Task: estimate the PET-OMat-S (machine-learned potential) result for La3MgN (space group P4/mmm).
Answer: bulk modulus K 32 GPa

Q: What does r2SCAN meta-GGA give for GaV$_4$ZnC$_2$ (space group No. 187) (with the lattice vectors of MgV$_4$GaC$_2$)?
A: The N(E) within ~0.2 eV of E$_F$ is 0.541 states/eV per atom.

Q: What does r2SCAN meta-GGA give for BaHN (space group No. 62)?
A: The conduction-band effective mass is 0.48 m0.

Q: What does rSCAN give for Ir$_6$SiGe (space group No. 121)?
A: The N(E) within ~0.4 eV of E$_F$ is 0.569 states/eV per atom and the alloy formation enthalpy from the I4/mcm parent compounds Ir$_3$Si and Ir$_3$Ge is 2.365 meV/atom.

Q: What does r2SCAN meta-GGA give for Sn$_2$YLa (space group No. 123) (with the lattice vectors of LaYAl$_2$)?
A: The average nearest-neighbor distance is 3.167 Å and the average distance from the Sn site to its 13 nearest neighbors is 3.380 Å.

Q: What does r2SCAN meta-GGA give for Sn$_2$SrS$_3$ (space group No. 164)?
A: The calculated electronic band gap is 0.8 eV.

Q: What does r2SCAN meta-GGA give for AlGaB$_2$As$_4$ (space group No. 8) (remark: doubtful)?
A: The conduction-band effective mass is 0.35 m0.

Task: estimate the PET-OMat-S (machine-learned potential) result for Cu$_2$PtLa (space group No. 160).
Answer: average volume per atom 20 Å³/atom

Task: estimate the MN15-L result for Nb$_3$Te$_2$ (space group No. 139).
Answer: calculated electronic band gap 0.0 eV

Q: What does SCAN+rVV10 give for SnSr$_2$I$_6$ (space group No. 12) (remark: doubtful: it includes the strain energy of another functional's geometry)?
A: The ΔH$_f$ is -1.7 eV per atom.

Task: estimate the r2SCAN meta-GGA result for MoBiN$_3$ (space group No. 63) (-1% (001) biaxial strain).
Answer: lowest q = 0 optical phonon frequency ν$_{opt}$ (minus sign if imaginary) 19.17 cm⁻¹

Task: estimate the SevenNet-l3i5 (machine-learned potential) result for FeAu2Rh (space group I-4m2) (at 4 GPa).
Answer: lowest q = 0 optical phonon frequency ν$_{opt}$ (minus sign if imaginary) 72.32 cm⁻¹

Q: What does DFT (PBEsol) give for Ta$_3$Ti$_3$Si$_4$ (space group No. 38)?
A: The calculated electronic band gap is 0.0 eV.

Q: What does WC give for Sc2RuPd (space group P4/mmm) (remark: doubtful)?
A: The mean carrier speed at the Fermi energy is 4.939 10⁵ m/s.

Task: estimate the DFT (PBEsol) result for CuAl5 (space group P-3m1).
Answer: average volume per atom 15 Å³/atom

Task: estimate the r2SCAN meta-GGA result for GdOF (space group No. 166).
Answer: lowest q = 0 optical phonon frequency ν$_{opt}$ (minus sign if imaginary) 101.0 cm⁻¹

Task: estimate the vdW-DF-cx result for Ti5MoCo4 (space group P4/mmm) (+1.5% biaxial strain in the (110) plane, other dimensions held).
Answer: N(E) within ~0.2 eV of E$_F$ 1.087 states/eV per atom

Task: estimate the r2SCAN meta-GGA result for SrBaLiO$_6$I (space group No. 146) (remark: doubtful).
Answer: calculated lowest direct band-gap energy E$_{dir}$ 3.178 eV

Task: estimate the Stillinger-Weber (force field) result for Cd8S6TeSe (space group Pm).
Answer: bulk modulus K 57 GPa

Q: What does WC give for MgCdZn2 (space group I-4m2)?
A: The N(E) within ~0.2 eV of E$_F$ is 0.321 states/eV per atom and the mean carrier speed at the Fermi energy is 11.88 10⁵ m/s.

Q: What does HSE06 hybrid DFT give for In$_2$Sc$_2$S (space group No. 166)?
A: The average volume per atom is 22 Å³/atom.

Q: What does DFT-LDA give for rock-salt TiC (space group Fm-3m) (-1.5% uniaxial strain along [001]) (remark: without LO-TO splitting)?
A: The highest optical phonon frequency at Γ is 596 cm⁻¹.

Task: estimate the WC result for Ti2CoGa (space group F-43m).
Answer: magnetic moment per atom 0.5 μB/atom

Task: estimate the r2SCAN meta-GGA result for WPd2In (space group P4/mmm).
Answer: ρ$_{0λ}$ along c 10.51 10⁻¹⁶ Ω m²